First-principles data

formula & theory & remark & κ at room temperature in the Allen-Feldman model [W/m-K] & thermal diffusivity a (T = 300 K) [mm²/s] \\
\hline
amorphous Zr-Al-Ti-O (cation ratio Zr:Al:Ti = 58:37:5) & r2SCAN+rVV10 & a learned potential made the glass; this method failed its lab check; its conductivities tend to be low & 1.09 & 0.435 \\
amorphous Si61La30B9 oxide & r2SCAN+rVV10 & a learned potential made the glass; this method failed its lab check; its conductivities tend to be low & 0.640 & 0.336 \\
amorphous (Zr0.55Ti0.25Hf0.2)O2 & r2SCAN+rVV10 & a learned potential made the glass; this method failed its lab check; its conductivities tend to be low & 1.01 & 0.391 \\
amorphous Si0.857C0.143:H (30 at.% H, mass density 1.992 g cm⁻³) & r2SCAN+rVV10 & a learned potential made the glass; the alloy has partly unmixed; this method failed its lab check; its conductivities tend to be low & 0.548 & 0.322 \\
amorphous germanium-tellurium-sulfur (5 at.% Ge, 52 at.% Te and 43 at.% S) & r2SCAN+rVV10 & a learned potential made the glass; this method failed its lab check; its conductivities tend to be low & 0.136 & 0.110 \\
amorphous Ti-Zn-Nb-O (cation ratio Ti:Zn:Nb = 47:34:19) & r2SCAN+rVV10 & a learned potential made the glass; this method failed its lab check; its conductivities tend to be low & 1.00 & 0.383 \\
amorphous Si:H (27 at.% H, mass density 2.068 g cm⁻³) & r2SCAN+rVV10 & a learned potential made the glass; this method failed its lab check; its conductivities tend to be low & 0.552 & 0.324 \\
amorphous Sn68Al18In14 oxide & r2SCAN+rVV10 & a learned potential made the glass; this method failed its lab check; its conductivities tend to be low & 0.805 & 0.326 \\